{"formula": "TiRhAs", "sg": "P-62m", "case": "(10-10) surface, 5.6 Å film", "xc": "r2SCAN meta-GGA", "density of states within about 0.2 eV of the Fermi level [states/eV per atom]": 1.059}
{"formula": "VWRu (100)", "sg": "P4/nmm, no. 129", "case": "6.1 Å thick", "xc": "optB88-vdW", "density of states within about 0.2 eV of the Fermi level [states/eV per atom]": 1.179}
{"formula": "Y2PTe (11-20)", "sg": "R-3m, no. 166", "case": "8.1 Å thick", "xc": "r2SCAN meta-GGA", "density of states within about 0.2 eV of the Fermi level [states/eV per atom]": 0.480}
{"formula": "YZrCo2 (110)", "sg": "P4/mmm, no. 123", "case": "4.5 Å thick", "xc": "GGA-PBEsol", "remark": "doubtful", "density of states within about 0.2 eV of the Fermi level [states/eV per atom]": 1.079}
{"formula": "tantalum diselenide (TaSe2)", "sg": "R-3m, no. 166", "case": "freestanding sheet, 4 layers thick", "xc": "HSEsol", "density of states within about 0.2 eV of the Fermi level [states/eV per atom]": 0.461}
{"formula": "CoCu4Al5", "sg": "C2/m", "case": "(010) surface, 8.0 Å film", "xc": "GGA-PBEsol", "remark": "doubtful", "density of states within about 0.2 eV of the Fermi level [states/eV per atom]": 0.464}
{"formula": "Sr3PdSn3Bi2", "case": "(10-10) thin film, ~14 Å thick, indexed on the ordered crystal's axes", "xc": "mBEEF", "density of states within about 0.2 eV of the Fermi level [states/eV per atom]": 0.325}
{"formula": "Mg3RhPt2In3 (10-10)", "sg": "P-62m, no. 189", "case": "6.7 Å thick", "xc": "HSE06 hybrid DFT", "density of states within about 0.2 eV of the Fermi level [states/eV per atom]": 0.406}
{"formula": "Pd6Zn2B (111)", "sg": "Fm-3m, no. 225", "case": "13.7 Å thick", "xc": "r2SCAN+D3(BJ)-ATM", "density of states within about 0.2 eV of the Fermi level [states/eV per atom]": 0.221}
{"formula": "MgScRhPt (110)", "sg": "F-43m, no. 216", "case": "8.9 Å thick", "xc": "r2SCAN+SOC", "remark": "doubtful", "density of states within about 0.2 eV of the Fermi level [states/eV per atom]": 0.371}
{"formula": "Zr2SeTe3", "sg": "Pm, no. 6", "case": "freestanding sheet, 2 layers thick", "xc": "DFT-LDA", "density of states within about 0.2 eV of the Fermi level [states/eV per atom]": 0.227}
{"formula": "Hf2Mo2C3 (001)", "sg": "C2/m, no. 12", "case": "15.6 Å thick", "xc": "r2SCAN meta-GGA", "density of states within about 0.2 eV of the Fermi level [states/eV per atom]": 0.454}
{"formula": "LaY2Ni4Zn2", "sg": "C2/m, no. 12", "xc": "HSEsol", "density of states within about 0.2 eV of the Fermi level [states/eV per atom]": 0.519}
{"formula": "Fe3Pt", "sg": "P63/mmc", "case": "(0001) surface, 10.6 Å film", "xc": "GGA-PBEsol", "density of states within about 0.2 eV of the Fermi level [states/eV per atom]": 1.207, "spin polarisation near the Fermi level [%]": -41.57, "largest spin moment on one atom [μB]": 2.832}
{"formula": "MnAlSi (100)", "sg": "P4/nmm, no. 129", "case": "9.5 Å thick", "xc": "r2SCAN meta-GGA", "density of states within about 0.2 eV of the Fermi level [states/eV per atom]": 0.477, "spin polarisation near the Fermi level [%]": -15.10, "largest spin moment on one atom [μB]": 3.114}
{"formula": "La3Au2Ag3 (10-10)", "sg": "P-62m, no. 189", "case": "19.3 Å thick", "xc": "r2SCAN meta-GGA", "remark": "doubtful", "density of states within about 0.2 eV of the Fermi level [states/eV per atom]": 0.745}
{"formula": "KAu3Sn3 (001)", "sg": "Pmmn, no. 59", "case": "9.3 Å thick", "xc": "r2SCAN meta-GGA", "density of states within about 0.2 eV of the Fermi level [states/eV per atom]": 0.405}
{"formula": "IrNiSe4", "sg": "C2/m, no. 12", "case": "freestanding sheet, 2 layers thick", "xc": "HSE06+D3(BJ)", "density of states within about 0.2 eV of the Fermi level [states/eV per atom]": 0.423}
{"formula": "Ag3Cu2Al3", "sg": "P3m1", "case": "(11-20) surface, 4.3 Å film", "xc": "r2SCAN meta-GGA", "remark": "doubtful", "density of states within about 0.2 eV of the Fermi level [states/eV per atom]": 0.366}
{"formula": "SrCuGa2Al (100)", "sg": "I-4m2, no. 119", "case": "10.5 Å thick", "xc": "WC", "density of states within about 0.2 eV of the Fermi level [states/eV per atom]": 0.491}
{"formula": "CoCuSn6 (10-10)", "sg": "R-3, no. 148", "case": "3.5 Å thick", "xc": "r2SCAN meta-GGA", "density of states within about 0.2 eV of the Fermi level [states/eV per atom]": 0.533}
{"formula": "AuPd2InSn2", "sg": "P-3m1", "case": "(10-10) surface, 11.9 Å film", "xc": "HSE06 hybrid DFT", "density of states within about 0.2 eV of the Fermi level [states/eV per atom]": 0.337}
{"formula": "Au2GeSb (001)", "sg": "Pmmn, no. 59", "case": "14.8 Å thick", "xc": "MGGAC", "remark": "doubtful", "density of states within about 0.2 eV of the Fermi level [states/eV per atom]": 0.383}
{"formula": "LaAuAs (11-20)", "sg": "P3m1, no. 156", "case": "11.0 Å thick", "xc": "GGA-PBEsol", "density of states within about 0.2 eV of the Fermi level [states/eV per atom]": 0.343}
{"formula": "ScAgZn2", "sg": "Fm-3m, no. 225", "xc": "r2SCAN+SOC", "density of states within about 0.2 eV of the Fermi level [states/eV per atom]": 0.354, "mean Fermi velocity [10⁵ m/s]": 6.201}
{"formula": "Sc6Cu5Zn (010)", "sg": "Cmmm, no. 65", "case": "6.8 Å thick", "xc": "SG4", "remark": "doubtful", "density of states within about 0.2 eV of the Fermi level [states/eV per atom]": 0.991}
{"formula": "Y2Sc2CSb2 (100)", "sg": "I4/mmm, no. 139", "case": "4.4 Å thick", "xc": "HSE06 hybrid DFT", "density of states within about 0.2 eV of the Fermi level [states/eV per atom]": 0.774}
{"formula": "Sr2GaSbP (010)", "sg": "P21/m, no. 11", "case": "6.6 Å thick", "xc": "HSE06 hybrid DFT", "density of states within about 0.2 eV of the Fermi level [states/eV per atom]": 0.368}
{"formula": "Ba2NiCu", "sg": "R3m, no. 160", "xc": "HISS", "density of states within about 0.2 eV of the Fermi level [states/eV per atom]": 0.808, "mean Fermi velocity [10⁵ m/s]": 3.779}
{"formula": "iridium monosilicide (IrSi)", "sg": "P21/c, no. 14", "case": "(010) surface plane, 15.9 Å thick", "xc": "HISS", "density of states within about 0.2 eV of the Fermi level [states/eV per atom]": 0.137}
{"formula": "Hf2Se3 (110)", "sg": "P21/m, no. 11", "case": "12.7 Å thick", "xc": "GGA-PBEsol", "density of states within about 0.2 eV of the Fermi level [states/eV per atom]": 0.438}
{"formula": "Ti3CuAl2 (001)", "sg": "P2/m, no. 10", "case": "6.8 Å thick", "xc": "r2SCAN+D3(BJ)-ATM", "density of states within about 0.2 eV of the Fermi level [states/eV per atom]": 1.111}